First-principles data

Calculations on Pd3Ni3Cd2N2 (P4mm) with PBE yield a near-Fermi-level density of states (DOS, window half-width ≈ 0.2 eV) of 0.616 states/eV per atom.

Calculations on Eu$_{2}$MgO$_{3}$ (Immm) (-0.8% biaxial strain in the (010) plane) with PBEsol yield a near-Fermi-level density of states (DOS, window half-width ≈ 0.2 eV) of 0.555 states/eV per atom, a near-E$_{F}$ spin polarization of 90.97 %, a maximum site-projected spin moment of 6.590 μ_B, an energy relative to the unstrained structure of 1.673 meV/atom and an average in-plane normal stress (+ tensile, − compressive) of -2.283 GPa.

With WC, we obtain for TiTaAl$_{6}$ (C2/m) a near-Fermi-level density of states (DOS, window half-width ≈ 0.2 eV) of 0.320 states/eV per atom.

With PBEsol, we obtain for CsCl-type ZrRu a near-Fermi-level density of states (DOS, window half-width ≈ 0.2 eV) of 0.298 states/eV per atom, a mean Fermi velocity ⟨v$_{F}$⟩ of 6.331 10⁵ m/s and a melting point of 2337 K. When ZrRu (Pm-3m) is measured, the melting point is 2130 °C, or 2403 K.

With SCAN, we obtain for NbMoC2 (Pmm2) (+1% biaxial strain in the (001) plane) a near-Fermi-level density of states (DOS, window half-width ≈ 0.2 eV) of 0.621 states/eV per atom, a mean Fermi velocity ⟨v$_{F}$⟩ of 3.735 10⁵ m/s, an energy relative to the unstrained structure of 4.737 meV/atom and an average in-plane normal stress (+ tensile, − compressive) of 6.484 GPa.

Calculations on Ti2SeS (Imm2) with LDA (remark: doubtful) yield a near-Fermi-level density of states (DOS, window half-width ≈ 0.2 eV) of 0.192 states/eV per atom.

With PBE, we obtain for CaCu5-type YCo$_{5}$ (-1% biaxial strain in the (10-10) plane) a near-Fermi-level density of states (DOS, window half-width ≈ 0.2 eV) of 1.584 states/eV per atom, a near-E$_{F}$ spin polarization of -78.94 %, a maximum site-projected spin moment of 1.521 μ_B, an energy relative to the unstrained structure of 2.007 meV/atom and an average in-plane normal stress (+ tensile, − compressive) of -2.334 GPa. When unstrained YCo5 (CaCu5 type, P6/mmm) is measured, the ordered moment is 1.77 μB (for Co, 2c site, neutron diffraction).

Calculations on Ca$_{2}$Zr$_{2}$Se$_{3}$Te$_{3}$ (Amm2) with vdW-DF-cx yield a near-Fermi-level density of states (DOS, window half-width ≈ 0.2 eV) of 0.194 states/eV per atom.

With PBE, we obtain for ScTaB$_{4}$ (Pmmm) a near-Fermi-level density of states (DOS, window half-width ≈ 0.2 eV) of 0.112 states/eV per atom.

With r2SCAN, we obtain for AuIn$_{4}$ (Ccce) a near-Fermi-level density of states (DOS, window half-width ≈ 0.2 eV) of 0.353 states/eV per atom.

Calculations on Hf2Zr2NbN5 (I4/mmm) (-1% biaxial strain in the (110) plane) with PBE yield a near-Fermi-level density of states (DOS, window half-width ≈ 0.2 eV) of 0.313 states/eV per atom, an energy relative to the unstrained structure of 5.074 meV/atom and an average in-plane normal stress (+ tensile, − compressive) of -6.885 GPa.

Calculations on Hg$_{2}$AsCl (R3m) with LDA yield a near-Fermi-level density of states (DOS, window half-width ≈ 0.2 eV) of 0.174 states/eV per atom, a shear modulus (VRH average) of 5.09 GPa, a Young's modulus (Voigt–Reuss–Hill average) of 14.64 GPa, an elastic constant C$_{11}$ of 65.51 GPa, an elastic constant C$_{12}$ of 55.26 GPa and an elastic constant C$_{13}$ of 20.54 GPa.